Crystal, Symmetry, Case, Functional, Result
ZnHg2SSe2, P3m1, at 6 GPa, PBEsol+D3(BJ), density of states within about 0.2 eV of the Fermi level 0.405 states/eV per atom
LaAu5, #191, on the lattice of PuAu5, SCAN+rVV10, density of states within about 0.2 eV of the Fermi level 0.446 states/eV per atom
Cd8Ge, #139, -, PBEsol, density of states within about 0.2 eV of the Fermi level 0.283 states/eV per atom
BaSrNi2Zn2Ge4, #21, at 12 GPa, r²SCAN, density of states within about 0.2 eV of the Fermi level 0.437 states/eV per atom
Ba4Zn3Al, #25, -, WC, density of states within about 0.2 eV of the Fermi level 0.698 states/eV per atom
Ag8Ga, #139, -, HSEsol, density of states within about 0.2 eV of the Fermi level 0.244 states/eV per atom
In4NAs3, P3m1, +3% uniaxial strain along [0001], r²SCAN, "density of states within about 0.2 eV of the Fermi level 0.098 states/eV per atom; energy relative to the unstrained cell 7.612 meV/atom; uniaxial stress, positive in tension 3.206 GPa"
CoNiSn2, #11, -, r²SCAN, density of states within about 0.2 eV of the Fermi level 0.586 states/eV per atom